Q: What does HISS give for BaNi₂Si [R3m, No. 160]?
A: The DOS near EF (about ±0.2 eV) is 0.609 states/eV per atom.

Q: What does rSCAN give for Au2CuSn [Fm-3m] (at 4 GPa)?
A: The DOS near EF (about ±0.2 eV) is 0.253 states/eV per atom and the average electron speed at the Fermi level is 10.07 10⁵ m/s.